2H-MoS2 (space group P63/mmc), Cl on S's site next to a vacancy of S
functional: DFT-HSE06
remark: Cl_S–v_S(+1) has its parts in two layers
net spin moment at charge +1: 0 Bohr magnetons

alpha-quartz SiO2, defect pair of a germanium-on-silicon substitution and a tin-on-silicon substitution
functional: DFT-HSE06
remark: the host may rearrange around Ge_Si–Sn_Si(-2); a lower state of Ge_Si–Sn_Si(-2) may be missing
net spin moment at charge -2: 0 Bohr magnetons

wurtzite AlN (space group P6_3mc, no. 186), defect pair of a beryllium-on-aluminum substitution and a magnesium-on-aluminum substitution
functional: DFT-HSE06
net spin moment at charge 0: 2 Bohr magnetons
net spin moment at charge -1: 1 Bohr magnetons
net spin moment at charge -2: 0 Bohr magnetons

monoclinic HfO2 (space group P2_1/c, no. 14), defect pair of a lutetium-on-hafnium substitution and a sulfur-on-oxygen substitution
functional: DFT-HSE06
remark: the host may rearrange around Lu_Hf–S_O(+5); Lu_Hf–S_O(+5) may not be converged; a level of Lu_Hf–S_O may be missing
net spin moment at charge +5: 0 Bohr magnetons

antiferrodistortive SrTiO3, interstitial hydrogen
functional: DFT-HSE06
remark: sensitive to the host's soft mode; the perfect host can distort, which the reference lacks
net spin moment at charge +1: 0 Bohr magnetons

diamond cubic Si, defect pair of a substitutional gold dopant and a substitutional tin dopant
functional: DFT-HSE06
remark: another spin is within 0.1 eV
net spin moment at charge +1: 2 Bohr magnetons

C (space group Fd-3m, no. 227), defect pair of a substitutional tin dopant and a substitutional tin dopant
functional: DFT-HSE06
remark: Sn_C–Sn_C(+1) may not be converged
net spin moment at charge +1: 1 Bohr magnetons

cubic Sc2O3 (space group Ia-3, no. 206), defect pair of a zirconium-on-scandium substitution and a scandium vacancy
functional: DFT-HSE06
net spin moment at charge -2: 0 Bohr magnetons

B4 ZnO, defect pair of a nitrogen-on-oxygen substitution and a sulfur-on-oxygen substitution
functional: DFT-HSE06
remark: N_O–S_O(+4) may not be converged; N_O–S_O can rearrange into a lower defect
net spin moment at charge +4: 1 Bohr magnetons

zinc-blende AlAs (space group F-43m, no. 216), arsenic vacancy
functional: DFT-HSE06
net spin moment at charge +3: 0 Bohr magnetons
net spin moment at charge +1: 0 Bohr magnetons
net spin moment at charge -1: 0 Bohr magnetons

hafnon (HfSiO4), defect pair of an aluminum-on-silicon substitution and a nitrogen-on-oxygen substitution
functional: DFT-HSE06
remark: the host may rearrange around Al_Si–N_O(+2)
net spin moment at charge +2: 2 Bohr magnetons

α-Al2O3 (space group R-3c, no. 167), defect pair of a gallium-on-aluminum substitution and an oxygen interstitial
functional: DFT-HSE06
remark: the host may rearrange around Ga_Al–O_i(+2); another spin is within 0.1 eV
net spin moment at charge +2: 2 Bohr magnetons

α-SnO (space group P4/nmm, no. 129), defect pair of an indium-on-tin substitution and a potassium-on-tin substitution
functional: DFT-HSE06
net spin moment at charge 0: 0 Bohr magnetons
net spin moment at charge -2: 0 Bohr magnetons

InGaZnO4 (space group P2/m), Al on Ga's site next to a vacancy of O, an ordered alloy
functional: DFT-HSE06
net spin moment at charge +2: 0 Bohr magnetons
net spin moment at charge 0: 0 Bohr magnetons

sinoite (Si2N2O), defect pair of a nitrogen vacancy and interstitial hydrogen
functional: DFT-HSE06
remark: v_N–H_i(0) can rearrange into a lower defect; v_N–H_i can rearrange into a lower defect
net spin moment at charge 0: 0 Bohr magnetons

zinc-blende GaAs (space group F-43m, no. 216), defect pair of a zinc-on-gallium substitution and interstitial lithium
functional: DFT-HSE06
net spin moment at charge 0: 0 Bohr magnetons

α-GaN, defect pair of an oxygen-on-nitrogen substitution and a sulfur-on-nitrogen substitution
functional: DFT-HSE06
net spin moment at charge +2: 0 Bohr magnetons
net spin moment at charge 0: 0 Bohr magnetons

rutile GeO2 (space group P4_2/mnm, no. 136), defect pair of a nitrogen-on-oxygen substitution and an oxygen vacancy
functional: DFT-HSE06
net spin moment at charge +2: 1 Bohr magnetons
net spin moment at charge +1: 0 Bohr magnetons
net spin moment at charge -1: 0 Bohr magnetons

Hf1 O4 Zr1 (space group Pc, no. 7), defect pair of a fluorine-on-oxygen substitution and a hafnium vacancy, ordered arrangement of the alloy atoms
functional: DFT-HSE06
remark: the host may rearrange around F_O–v_Hf(0); F_O–v_Hf can rearrange into a lower defect
net spin moment at charge 0: 1 Bohr magnetons

β-Ga2O3 (space group C2/m, no. 12), defect pair of a beryllium-on-gallium substitution and a lithium-on-gallium substitution
functional: DFT-HSE06
remark: the host may rearrange around Be_Ga–Li_Ga(+2); another spin is within 0.1 eV
net spin moment at charge +2: 3 Bohr magnetons

hexagonal La2O3 (space group P-3m1, no. 164), defect pair of a germanium-on-lanthanum substitution and a lanthanum vacancy
functional: DFT-HSE06
remark: the host may rearrange around Ge_La–v_La(-4); Ge_La–v_La(-4) may not be converged; Ge_La–v_La can rearrange into a lower defect
net spin moment at charge -4: 0 Bohr magnetons

4H-SiC (space group P63mc), Cl on C's site next to Ga on Si's site
functional: DFT-HSE06
net spin moment at charge +2: 0 Bohr magnetons
net spin moment at charge +1: 1 Bohr magnetons
net spin moment at charge 0: 0 Bohr magnetons
net spin moment at charge -1: 1 Bohr magnetons
net spin moment at charge -2: 0 Bohr magnetons

bixbyite In2O3 (space group Ia-3), In vacancy
functional: DFT-HSE06
net spin moment at charge 0: 1 Bohr magnetons
net spin moment at charge -3: 0 Bohr magnetons

baddeleyite (ZrO2), tungsten-on-zirconium substitution
functional: DFT-HSE06
net spin moment at charge +2: 0 Bohr magnetons
net spin moment at charge +1: 1 Bohr magnetons
net spin moment at charge 0: 2 Bohr magnetons
net spin moment at charge -1: 3 Bohr magnetons

zinc-blende CdTe (space group F-43m), Cl on Te's site next to a vacancy of Te
functional: DFT-HSE06
remark: the host may rearrange around Cl_Te–v_Te(-1)
net spin moment at charge -1: 0 Bohr magnetons

zinc-blende BN, defect pair of a carbon-on-boron substitution and a sulfur-on-nitrogen substitution
functional: DFT-HSE06
remark: C_B–S_N(-2) can rearrange into a lower defect; C_B–S_N(-2) has rearranged away from the named sites; C_B–S_N can rearrange into a lower defect
net spin moment at charge -2: 0 Bohr magnetons

zircon-type ZrSiO4, defect pair of a phosphorus-on-silicon substitution and an oxygen vacancy
functional: DFT-HSE06
net spin moment at charge +3: 0 Bohr magnetons
net spin moment at charge +1: 0 Bohr magnetons
net spin moment at charge 0: 1 Bohr magnetons
net spin moment at charge -3: 0 Bohr magnetons

zinc-blende GaSb (space group F-43m, no. 216), defect pair of a silicon-on-antimony substitution and a silicon-on-antimony substitution
functional: DFT-HSE06
net spin moment at charge -2: 0 Bohr magnetons

rutile SnO2 (space group P4_2/mnm, no. 136), defect pair of an oxygen vacancy and interstitial hydrogen
functional: DFT-HSE06
remark: the atom fills the vacancy
net spin moment at charge +1: 0 Bohr magnetons

ZnTe (space group F-43m), Al on Zn's site next to a vacancy of Zn
functional: DFT-HSE06
net spin moment at charge 0: 1 Bohr magnetons
net spin moment at charge -1: 0 Bohr magnetons

CuAu-type InGaAs2, gallium vacancy, ordered arrangement of the alloy atoms
functional: DFT-HSE06
remark: v_Ga can rearrange into a lower defect
net spin moment at charge -2: 1 Bohr magnetons
net spin moment at charge -3: 0 Bohr magnetons

β-Si3N4, defect pair of an aluminum-on-silicon substitution and a nitrogen vacancy
functional: DFT-HSE06
net spin moment at charge +2: 0 Bohr magnetons
net spin moment at charge 0: 0 Bohr magnetons
net spin moment at charge -1: 1 Bohr magnetons
net spin moment at charge -2: 0 Bohr magnetons